Relaxed structures from a DFT study of these cases:
- an O dangling bond (backed by one Hf) with Cl in place of the O near the interface of amorphous HfO2 on monolayer MoS2
- an O dangling bond (backed by one Hf) near the interface of amorphous HfO2 on monolayer MoS2

They can include metastable forms and reference structures, such as a clean host or a free molecule. Learned potentials proposed many of the starting structures, and made any amorphous part.

A periodic cell (ClH7Hf46Mo16O95S32), relaxed in r2SCAN+rVV10:
197
Lattice="12.6898 0 0 0 10.9897 0 0 0 19.6023" pbc="T T T"
S 7.75 7 1.438
S 10.963 6.986 1.426
S 9.373 9.793 1.439
S 12.565 9.767 1.442
S 1.436 1.515 1.504
S 4.575 1.523 1.508
S 7.746 1.517 1.463
S 10.961 1.524 1.49
S 9.369 4.228 1.473
S 12.548 4.242 1.488
S 3.006 4.26 1.534
S 6.162 4.252 1.486
S 1.442 7.003 1.483
S 4.568 7.028 1.521
S 3.025 9.773 1.493
S 6.161 9.782 1.497
Mo 9.349 0.609 3.013
Mo 12.532 0.584 3.04
Mo 7.765 3.347 3.024
Mo 6.181 6.096 3.029
Mo 9.359 6.089 2.98
Mo 12.536 6.088 3.024
Mo 1.435 8.836 3.029
Mo 7.772 8.847 2.984
Mo 10.965 8.832 2.969
Mo 3.005 0.601 3.073
Mo 6.176 0.608 3.053
Mo 1.423 3.338 3.079
Mo 4.597 3.346 3.072
Mo 10.951 3.347 3.053
Mo 3.009 6.095 3.074
Mo 4.599 8.851 3.064
S 7.798 7.03 4.524
S 10.924 7.012 4.532
S 9.373 9.729 4.51
S 1.396 1.492 4.614
S 4.598 1.513 4.632
S 7.771 1.524 4.591
S 10.915 1.495 4.599
S 3.018 4.262 4.644
S 6.198 4.271 4.597
S 9.348 4.282 4.58
S 12.521 4.279 4.613
S 1.415 7.013 4.607
S 4.614 7.012 4.614
S 3.003 9.748 4.618
S 12.528 9.722 4.557
S 6.213 9.753 4.601
H 8.995 10.112 6.673
H 11.229 7.407 6.981
O 2.452 1.983 7.226
H 8.99 3.412 7.18
O 12.04 2.562 7.342
Cl 6.75 6.252 7.252
O 11.852 10.634 7.275
O 9.108 10.79 7.349
O 12.104 7.482 7.383
Hf 10.698 1.187 7.545
O 1.559 4.731 7.617
O 3.597 6.601 7.612
O 5.218 3.735 7.795
O 4.273 9.745 7.832
O 8.926 2.802 7.935
O 1.866 9.735 7.966
Hf 3.063 0.471 8.322
O 5.126 1.038 8.28
Hf 1.022 2.819 8.349
Hf 3.572 4.703 8.259
O 10.975 4.959 8.373
Hf 12.623 9.26 8.412
O 7.535 8.982 8.505
Hf 0.068 5.783 8.577
Hf 3.219 8.177 8.646
Hf 6.538 2.579 8.667
Hf 5.938 10.197 8.859
O 1.262 7.473 9.075
O 7.463 0.655 9.265
O 0.998 1.073 9.305
O 10.435 0.704 9.442
Hf 7.225 7.108 9.421
O 10.66 8.818 9.43
Hf 9.072 10.054 9.4
O 9.083 6.388 9.466
O 2.93 3.168 9.58
O 7.43 4.366 9.6
Hf 9.571 4.354 9.635
O 5.274 8.03 9.596
O 0.553 4.226 9.915
O 3.678 5.521 10.15
O 3.128 0.135 10.329
O 0.405 9.668 10.366
O 5.904 2.501 10.543
O 12.16 6.518 10.46
O 11.09 3.154 10.602
O 3.027 8.248 10.784
O 8.367 8.473 10.843
O 5.757 10.535 10.796
O 8.53 2.608 11.034
Hf 10.205 7.316 10.966
Hf 1.13 0.484 11.199
O 6.484 6.214 11.167
Hf 0.853 7.903 11.189
Hf 10.283 1.528 11.338
Hf 4.573 6.915 11.328
O 8.849 10.877 11.319
Hf 7.071 1.032 11.432
Hf 2.897 3.96 11.436
O 10.235 5.304 11.406
Hf 6.806 4.123 11.579
Hf 12.173 4.64 11.65
Hf 4 10.148 11.868
O 1.487 5.409 11.969
O 1.756 2.267 12.096
O 11.617 8.239 12.149
O 12.016 0.719 12.217
O 4.839 4.251 12.278
O 5.208 8.568 12.494
O 2.035 10.204 12.5
Hf 8.229 9.266 12.774
O 8.174 4.644 13.043
O 9.257 7.365 12.991
O 4.506 0.581 13.067
O 6.821 2.407 13.053
O 1.478 7.852 13.052
O 3.726 6.53 13.173
O 7.115 10.853 13.194
O 9.78 1.653 13.317
O 12.284 3.544 13.379
O 9.924 9.798 13.538
O 2.754 3.991 13.686
O 12.171 6.119 13.655
Hf 1.761 6.04 14.004
Hf 11.036 7.91 14.081
Hf 11.156 0.322 14.16
Hf 1.3 2.561 14.15
O 5.996 5.928 14.212
Hf 8.513 2.984 14.295
Hf 5.014 7.734 14.347
Hf 8.032 6.253 14.396
O 7.173 8.292 14.399
Hf 1.581 9.42 14.397
Hf 5.872 0.859 14.461
Hf 4.61 4.441 14.455
O 12.229 9.553 14.576
O 1.683 0.507 14.678
O 3.536 9.075 14.85
O 4.761 2.475 15.14
O 9.973 6.142 15.137
Hf 11.544 4.75 15.178
O 0.911 4.532 15.333
O 12.421 1.728 15.36
O 1.355 7.502 15.395
O 10.164 3.241 15.472
O 7.789 4.499 15.517
O 3.401 5.777 15.496
O 7.501 1.76 15.551
O 5.694 10.269 15.676
O 10.158 0.505 15.831
O 9.889 8.69 15.892
O 2.238 2.564 16.118
O 11.965 6.541 16.398
O 5.229 7.773 16.372
O 7.828 6.9 16.474
O 5.264 4.47 16.612
Hf 7.073 8.866 16.599
Hf 1.255 0.689 16.727
O 1.619 9.646 16.659
Hf 3.879 9.483 16.86
Hf 11.201 2.064 17.05
Hf 4.209 2.433 17.105
Hf 10.146 7.087 17.111
O 11.806 4.069 17.169
O 8.056 10.505 17.186
O 3.321 0.5 17.305
Hf 1.199 3.959 17.302
Hf 7.176 5.044 17.331
Hf 0.801 7.706 17.258
O 12.05 0.095 17.424
Hf 10.234 10.16 17.381
Hf 7.724 1.53 17.522
Hf 3.778 5.958 17.458
O 3.047 7.885 17.811
O 5.777 1.544 17.926
O 1.595 5.899 17.861
O 11.577 8.44 17.943
O 0.516 2.189 18.02
O 3.222 3.969 18.061
O 9.726 1.253 18.209
O 7.808 3.415 18.152
O 9.149 5.633 18.222
O 5.637 9.395 18.151
O 8.912 8.473 18.255
O 5.651 6.079 18.51
H 9.527 4.846 18.632
H 5.835 10.254 18.554
H 5.809 6.903 18.988
H 8.754 8.254 19.179

A periodic cell (ClH7Hf46Mo16O95S32, charge +1, net moment 1 μB), relaxed in r2SCAN+rVV10:
197
Lattice="12.6898 0 0 0 10.9897 0 0 0 19.6023" pbc="T T T"
S 7.745 6.989 1.446
S 10.958 6.977 1.438
S 9.369 9.779 1.45
S 1.432 1.503 1.513
S 4.572 1.509 1.52
S 7.743 1.507 1.473
S 10.956 1.511 1.497
S 3.002 4.247 1.547
S 6.157 4.242 1.494
S 9.361 4.22 1.48
S 12.544 4.232 1.498
S 1.438 6.989 1.499
S 4.565 7.013 1.533
S 3.019 9.757 1.509
S 6.155 9.766 1.509
S 12.561 9.753 1.454
Mo 9.345 0.598 3.018
Mo 12.527 0.573 3.047
Mo 7.758 3.337 3.029
Mo 6.178 6.084 3.037
Mo 9.353 6.08 2.988
Mo 12.528 6.076 3.033
Mo 1.428 8.822 3.042
Mo 7.767 8.835 2.993
Mo 10.96 8.822 2.979
Mo 2.999 0.588 3.084
Mo 6.172 0.595 3.06
Mo 1.417 3.324 3.088
Mo 4.593 3.332 3.08
Mo 10.943 3.337 3.055
Mo 3.006 6.081 3.087
Mo 4.593 8.835 3.076
S 7.792 7.018 4.526
S 10.919 7.001 4.539
S 9.37 9.721 4.516
S 1.393 1.482 4.618
S 4.595 1.5 4.636
S 7.769 1.512 4.593
S 10.911 1.487 4.598
S 3.013 4.246 4.648
S 6.195 4.259 4.602
S 9.344 4.271 4.582
S 12.512 4.264 4.616
S 1.408 6.997 4.614
S 4.613 6.996 4.622
S 2.998 9.734 4.625
S 6.21 9.741 4.606
S 12.52 9.714 4.564
H 9.018 10.107 6.69
H 11.161 7.402 7.08
O 2.445 1.977 7.199
H 9.011 3.417 7.189
Cl 6.776 6.25 7.233
O 12.046 2.559 7.314
O 11.844 10.63 7.257
O 9.106 10.805 7.347
O 12.074 7.482 7.381
Hf 10.702 1.189 7.566
O 1.561 4.735 7.602
O 3.599 6.607 7.595
O 5.22 3.742 7.782
O 4.272 9.751 7.823
O 8.939 2.797 7.935
O 1.864 9.739 7.95
Hf 3.061 0.473 8.317
O 5.125 1.044 8.269
Hf 1.02 2.824 8.338
Hf 3.574 4.71 8.257
O 10.973 4.96 8.363
Hf 12.62 9.261 8.408
O 7.537 8.988 8.499
Hf 0.068 5.785 8.574
Hf 3.219 8.181 8.637
Hf 6.537 2.582 8.669
Hf 5.938 10.202 8.855
O 1.259 7.48 9.057
O 7.463 0.662 9.262
O 0.995 1.077 9.292
Hf 7.23 7.116 9.424
O 10.658 8.819 9.422
Hf 9.071 10.056 9.405
O 10.449 0.695 9.454
O 9.085 6.392 9.463
O 2.927 3.167 9.561
O 7.431 4.37 9.593
Hf 9.573 4.358 9.635
O 5.274 8.03 9.584
O 0.548 4.226 9.9
O 3.683 5.519 10.143
O 3.125 0.136 10.32
O 0.403 9.672 10.356
O 5.901 2.507 10.541
O 12.165 6.52 10.457
O 11.091 3.154 10.597
O 3.026 8.248 10.773
O 8.365 8.475 10.839
O 5.755 10.539 10.79
O 8.528 2.613 11.033
Hf 10.209 7.317 10.966
Hf 1.126 0.488 11.192
O 6.486 6.22 11.163
Hf 0.854 7.91 11.183
Hf 10.282 1.533 11.346
Hf 4.571 6.919 11.324
O 8.848 10.881 11.319
Hf 7.068 1.036 11.433
Hf 2.903 3.954 11.433
O 10.239 5.306 11.402
Hf 6.808 4.128 11.577
Hf 12.177 4.639 11.648
Hf 3.999 10.155 11.865
O 1.494 5.4 11.961
O 1.756 2.269 12.088
O 11.619 8.244 12.146
O 12.017 0.721 12.22
O 4.842 4.256 12.276
O 5.205 8.572 12.488
O 2.032 10.207 12.491
Hf 8.232 9.271 12.774
O 8.174 4.649 13.044
O 9.26 7.369 12.988
O 1.48 7.852 13.044
O 4.508 0.591 13.06
O 6.821 2.412 13.052
O 3.729 6.532 13.172
O 7.113 10.855 13.192
O 9.78 1.656 13.322
O 12.285 3.542 13.376
O 9.926 9.801 13.542
O 12.173 6.117 13.644
O 2.759 3.989 13.68
Hf 1.766 6.04 13.996
Hf 1.304 2.561 14.147
Hf 11.042 7.911 14.079
Hf 11.158 0.323 14.163
O 5.997 5.932 14.216
Hf 8.514 2.99 14.295
Hf 5.016 7.738 14.343
Hf 8.034 6.258 14.395
O 7.174 8.298 14.397
Hf 1.584 9.422 14.391
Hf 5.871 0.865 14.457
Hf 4.613 4.442 14.453
O 12.232 9.553 14.58
O 1.687 0.51 14.677
O 3.542 9.084 14.845
O 4.766 2.48 15.146
O 9.973 6.145 15.135
Hf 11.547 4.753 15.17
O 0.913 4.533 15.327
O 12.425 1.73 15.364
O 1.37 7.503 15.389
O 10.166 3.245 15.474
O 7.792 4.503 15.522
O 3.401 5.772 15.496
O 7.501 1.764 15.55
O 5.699 10.28 15.681
O 10.161 0.512 15.838
O 9.887 8.698 15.898
O 2.244 2.567 16.12
O 11.967 6.557 16.377
O 5.232 7.781 16.37
O 7.83 6.908 16.478
O 5.266 4.474 16.624
Hf 7.078 8.878 16.591
Hf 1.258 0.692 16.727
O 1.624 9.649 16.657
Hf 3.881 9.487 16.856
Hf 11.205 2.072 17.051
Hf 4.212 2.435 17.109
Hf 10.147 7.088 17.106
O 11.809 4.08 17.168
Hf 0.805 7.71 17.247
O 8.059 10.512 17.205
O 3.324 0.504 17.313
Hf 1.202 3.963 17.297
Hf 7.173 5.053 17.331
O 12.053 0.099 17.433
Hf 10.238 10.163 17.382
Hf 7.728 1.54 17.518
Hf 3.78 5.959 17.455
O 3.053 7.889 17.818
O 5.783 1.548 17.939
O 1.594 5.903 17.863
O 0.519 2.196 18.026
O 11.584 8.435 17.951
O 3.224 3.972 18.073
O 9.729 1.268 18.22
O 7.802 3.426 18.167
O 9.154 5.64 18.234
O 5.642 9.404 18.156
O 8.922 8.474 18.264
O 5.652 6.109 18.522
H 5.842 10.28 18.522
H 9.534 4.828 18.59
H 5.806 6.987 18.894
H 8.762 8.232 19.181

A periodic cell (ClH7Hf46Mo16O95S32, charge +2), relaxed in r2SCAN+rVV10:
197
Lattice="12.6898 0 0 0 10.9897 0 0 0 19.6023" pbc="T T T"
S 1.394 1.489 1.523
S 4.534 1.493 1.528
S 7.708 1.494 1.485
S 10.917 1.498 1.509
S 6.119 4.228 1.5
S 9.32 4.211 1.493
S 12.507 4.219 1.509
S 1.4 6.974 1.511
S 4.528 6.995 1.54
S 7.71 6.976 1.455
S 10.919 6.966 1.453
S 2.98 9.742 1.52
S 6.117 9.748 1.519
S 12.522 9.738 1.467
S 9.331 9.764 1.465
S 2.963 4.232 1.554
Mo 9.308 0.585 3.027
Mo 7.718 3.324 3.038
Mo 6.14 6.069 3.043
Mo 9.313 6.067 3.002
Mo 12.488 6.063 3.044
Mo 7.727 8.821 3.005
Mo 10.923 8.81 2.992
Mo 2.96 0.575 3.093
Mo 6.134 0.579 3.066
Mo 12.49 0.56 3.057
Mo 1.379 3.31 3.098
Mo 4.555 3.317 3.086
Mo 10.903 3.325 3.063
Mo 2.969 6.066 3.094
Mo 1.389 8.807 3.053
Mo 4.553 8.817 3.084
S 7.747 7.002 4.53
S 9.332 9.711 4.525
S 1.36 1.47 4.627
S 4.558 1.486 4.639
S 7.731 1.497 4.6
S 10.876 1.476 4.603
S 6.155 4.244 4.606
S 12.473 4.25 4.622
S 9.306 4.256 4.59
S 1.371 6.981 4.62
S 4.577 6.979 4.626
S 10.884 6.988 4.55
S 2.961 9.719 4.631
S 6.169 9.728 4.612
S 12.483 9.703 4.572
S 2.976 4.231 4.652
H 9.035 10.105 6.7
H 11.135 7.405 7.127
O 2.453 1.985 7.176
H 9.028 3.424 7.195
Cl 6.825 6.22 7.219
O 11.844 10.632 7.24
O 12.054 2.558 7.284
O 9.111 10.816 7.345
O 12.065 7.488 7.372
Hf 10.707 1.194 7.574
O 1.567 4.746 7.592
O 3.613 6.615 7.585
O 5.229 3.756 7.779
O 4.28 9.763 7.815
O 8.951 2.797 7.934
O 1.871 9.75 7.934
Hf 3.066 0.481 8.31
O 5.134 1.056 8.257
Hf 1.02 2.832 8.321
Hf 3.58 4.721 8.258
O 10.98 4.964 8.355
Hf 12.626 9.268 8.399
O 7.547 8.992 8.491
Hf 0.072 5.795 8.57
Hf 3.226 8.192 8.627
Hf 6.55 2.584 8.671
Hf 5.949 10.21 8.847
O 1.264 7.494 9.041
O 7.472 0.669 9.257
O 1.003 1.086 9.277
Hf 7.246 7.127 9.434
O 10.666 8.821 9.416
Hf 9.081 10.058 9.406
O 10.466 0.693 9.458
O 2.922 3.172 9.546
O 9.098 6.397 9.462
O 7.441 4.378 9.589
Hf 9.586 4.364 9.636
O 5.287 8.031 9.568
O 0.546 4.224 9.882
O 3.701 5.514 10.143
O 3.133 0.145 10.311
O 0.409 9.685 10.344
O 5.911 2.513 10.538
O 12.183 6.525 10.456
O 11.104 3.157 10.593
O 3.035 8.253 10.758
O 8.373 8.477 10.835
O 5.763 10.544 10.78
O 8.538 2.619 11.027
Hf 10.224 7.32 10.968
Hf 1.134 0.497 11.182
O 6.496 6.229 11.163
Hf 0.863 7.926 11.176
Hf 10.293 1.537 11.348
Hf 4.58 6.93 11.317
O 8.857 10.885 11.318
Hf 7.076 1.04 11.433
Hf 2.929 3.948 11.441
O 10.255 5.31 11.4
Hf 6.822 4.134 11.58
Hf 12.194 4.641 11.65
Hf 4.01 10.167 11.862
O 1.514 5.382 11.954
O 1.772 2.272 12.082
O 11.632 8.254 12.143
O 12.029 0.727 12.22
O 4.862 4.252 12.282
O 5.21 8.58 12.482
O 2.038 10.211 12.48
Hf 8.246 9.275 12.776
O 4.522 0.605 13.05
O 8.188 4.653 13.045
O 9.275 7.374 12.986
O 1.495 7.852 13.034
O 6.837 2.415 13.051
O 3.744 6.533 13.165
O 7.121 10.856 13.189
O 9.79 1.659 13.322
O 12.297 3.541 13.374
O 9.938 9.805 13.546
O 12.186 6.116 13.631
O 2.778 3.986 13.68
Hf 1.783 6.041 13.99
Hf 1.319 2.562 14.145
Hf 11.059 7.914 14.078
Hf 11.172 0.327 14.163
O 6.011 5.935 14.22
Hf 8.528 2.994 14.298
Hf 5.028 7.741 14.338
Hf 8.047 6.262 14.395
O 7.186 8.303 14.395
Hf 1.599 9.425 14.383
Hf 5.884 0.871 14.455
Hf 4.631 4.444 14.457
O 12.248 9.557 14.579
O 1.703 0.513 14.674
O 3.558 9.093 14.839
O 9.986 6.147 15.134
O 4.782 2.483 15.153
Hf 11.562 4.756 15.162
O 0.928 4.536 15.322
O 12.441 1.732 15.367
O 1.391 7.506 15.38
O 10.182 3.248 15.475
O 7.807 4.508 15.527
O 3.416 5.773 15.494
O 7.514 1.767 15.551
O 5.714 10.288 15.684
O 10.174 0.518 15.844
O 9.904 8.703 15.902
O 2.259 2.57 16.121
O 11.982 6.571 16.36
O 5.245 7.787 16.368
O 7.844 6.915 16.482
O 5.28 4.48 16.632
Hf 7.09 8.886 16.588
Hf 1.273 0.695 16.724
O 1.64 9.652 16.651
Hf 3.893 9.491 16.852
Hf 11.221 2.079 17.05
Hf 4.225 2.436 17.114
Hf 10.162 7.088 17.103
O 11.824 4.089 17.165
Hf 0.822 7.714 17.238
O 8.075 10.515 17.215
O 3.336 0.507 17.318
Hf 1.217 3.968 17.292
Hf 7.184 5.06 17.333
O 12.067 0.103 17.437
Hf 10.254 10.164 17.382
Hf 7.741 1.545 17.517
Hf 3.793 5.963 17.453
O 3.068 7.894 17.82
O 1.608 5.908 17.862
O 5.798 1.548 17.951
O 0.531 2.202 18.027
O 11.604 8.432 17.956
O 3.237 3.975 18.079
O 9.743 1.275 18.228
O 7.809 3.431 18.177
O 9.171 5.644 18.244
O 5.655 9.414 18.159
O 8.947 8.475 18.272
O 5.663 6.125 18.532
H 5.853 10.3 18.501
H 9.552 4.82 18.569
H 5.817 7.021 18.86
H 8.792 8.209 19.183

A periodic cell (ClH7Hf46Mo16O95S32), relaxed in HSE06+D3(BJ):
197
Lattice="12.6898 0 0 0 10.9897 0 0 0 19.6023" pbc="T T T"
S 1.395 1.522 1.517
S 4.542 1.531 1.519
S 7.715 1.526 1.488
S 10.922 1.533 1.514
S 9.334 4.241 1.497
S 2.969 4.266 1.54
S 6.131 4.26 1.504
S 12.507 4.252 1.507
S 1.402 7.01 1.496
S 4.537 7.035 1.531
S 7.718 7.011 1.46
S 10.925 6.997 1.455
S 2.986 9.781 1.503
S 6.126 9.789 1.509
S 9.334 9.8 1.47
S 12.522 9.777 1.465
Mo 6.14 0.616 3.046
Mo 9.313 0.617 3.02
Mo 12.497 0.594 3.039
Mo 7.729 3.357 3.026
Mo 6.146 6.104 3.026
Mo 9.322 6.099 2.988
Mo 12.501 6.097 3.023
Mo 1.397 8.845 3.021
Mo 10.927 8.842 2.978
Mo 7.733 8.855 2.987
Mo 2.969 0.61 3.061
Mo 1.387 3.346 3.068
Mo 4.56 3.354 3.061
Mo 10.914 3.357 3.054
Mo 2.973 6.102 3.06
Mo 4.561 8.859 3.053
S 7.757 7.039 4.508
S 10.891 7.021 4.519
S 9.332 9.737 4.498
S 12.496 9.733 4.537
S 1.367 1.504 4.587
S 4.56 1.523 4.599
S 7.73 1.531 4.57
S 10.884 1.505 4.579
S 2.981 4.271 4.607
S 6.156 4.28 4.573
S 9.312 4.291 4.563
S 12.491 4.287 4.588
S 1.383 7.022 4.577
S 4.574 7.021 4.584
S 2.966 9.757 4.586
S 6.17 9.762 4.574
H 9.018 10.12 6.664
H 11.259 7.409 6.927
O 2.443 1.982 7.229
H 8.996 3.41 7.169
Cl 6.782 6.254 7.248
O 12.034 2.557 7.344
O 11.839 10.633 7.268
O 9.106 10.789 7.346
O 12.112 7.489 7.362
Hf 10.694 1.188 7.545
O 1.558 4.735 7.627
O 3.588 6.598 7.644
O 5.21 3.746 7.824
O 4.262 9.755 7.839
O 8.937 2.804 7.92
O 1.856 9.742 7.956
Hf 3.049 0.476 8.322
O 5.12 1.042 8.28
Hf 1.017 2.827 8.346
Hf 3.565 4.705 8.291
O 10.959 4.987 8.361
Hf 12.613 9.264 8.402
O 7.526 8.993 8.513
Hf 0.058 5.79 8.574
Hf 3.202 8.192 8.637
Hf 6.528 2.581 8.677
Hf 5.929 10.208 8.858
O 1.243 7.49 9.071
O 7.455 0.654 9.268
O 1.009 1.083 9.308
O 10.426 0.702 9.44
Hf 7.222 7.123 9.419
O 10.655 8.813 9.423
Hf 9.071 10.053 9.397
O 9.066 6.384 9.48
O 2.901 3.184 9.598
O 7.446 4.332 9.607
Hf 9.578 4.36 9.627
O 5.272 8.035 9.59
O 0.501 4.227 9.887
O 3.697 5.495 10.188
O 3.125 0.132 10.331
O 0.397 9.681 10.356
O 12.173 6.52 10.466
O 5.909 2.496 10.554
O 11.067 3.154 10.61
O 3.023 8.246 10.761
O 8.374 8.47 10.845
O 5.752 10.529 10.794
Hf 10.209 7.311 10.959
O 8.521 2.589 11.058
O 6.469 6.2 11.144
Hf 1.136 0.486 11.197
Hf 0.846 7.926 11.183
Hf 10.276 1.523 11.34
Hf 4.572 6.934 11.311
O 8.848 10.869 11.316
Hf 7.071 1.024 11.437
O 10.245 5.309 11.395
Hf 2.936 3.94 11.473
Hf 6.818 4.109 11.586
Hf 12.178 4.634 11.645
Hf 4.004 10.161 11.873
O 1.494 5.353 11.976
O 1.774 2.253 12.111
O 11.619 8.235 12.141
O 12.018 0.723 12.209
O 4.867 4.201 12.316
O 5.182 8.565 12.499
O 2.034 10.191 12.489
Hf 8.242 9.262 12.775
O 9.263 7.366 12.992
O 1.496 7.833 13.035
O 4.524 0.589 13.061
O 6.839 2.389 13.064
O 8.178 4.638 13.054
O 3.741 6.499 13.155
O 7.115 10.837 13.188
O 9.79 1.647 13.318
O 12.296 3.543 13.378
O 9.933 9.793 13.537
O 2.77 3.978 13.701
O 12.181 6.116 13.662
Hf 1.768 6.026 13.993
Hf 11.041 7.911 14.07
Hf 11.169 0.317 14.15
Hf 1.305 2.554 14.151
O 6.008 5.923 14.218
Hf 8.528 2.98 14.299
Hf 5.009 7.711 14.341
Hf 8.044 6.251 14.407
O 7.172 8.283 14.392
Hf 1.587 9.404 14.389
Hf 5.888 0.861 14.457
Hf 4.624 4.435 14.463
O 12.241 9.55 14.547
O 1.683 0.49 14.675
O 3.542 9.062 14.845
O 9.991 6.152 15.139
O 4.776 2.466 15.153
Hf 11.559 4.748 15.179
O 0.924 4.518 15.33
O 12.431 1.717 15.353
O 1.339 7.493 15.38
O 10.18 3.241 15.462
O 7.807 4.502 15.523
O 3.418 5.79 15.484
O 7.515 1.756 15.554
O 5.698 10.271 15.673
O 10.178 0.496 15.824
O 9.941 8.678 15.89
O 2.243 2.544 16.115
O 11.98 6.495 16.437
O 5.229 7.779 16.364
O 7.833 6.91 16.482
O 5.271 4.473 16.609
Hf 7.054 8.873 16.59
O 1.632 9.631 16.648
Hf 1.266 0.674 16.719
Hf 3.877 9.467 16.853
Hf 11.217 2.047 17.041
Hf 4.216 2.408 17.109
Hf 10.172 7.084 17.119
O 11.823 4.037 17.161
O 8.067 10.489 17.18
O 3.324 0.487 17.306
Hf 1.208 3.938 17.297
Hf 7.188 5.042 17.334
Hf 0.817 7.683 17.252
O 12.061 0.087 17.42
Hf 10.252 10.152 17.369
Hf 7.735 1.519 17.522
Hf 3.782 5.938 17.454
O 3.047 7.868 17.803
O 5.789 1.533 17.928
O 1.619 5.875 17.858
O 11.616 8.424 17.938
O 0.531 2.169 18.012
O 3.231 3.949 18.049
O 7.809 3.406 18.142
O 5.633 9.405 18.145
O 9.734 1.24 18.196
O 9.156 5.627 18.22
O 8.976 8.48 18.27
O 5.649 6.057 18.514
H 5.817 10.27 18.527
H 9.526 4.844 18.633
H 5.802 6.846 19.04
H 8.841 8.301 19.201
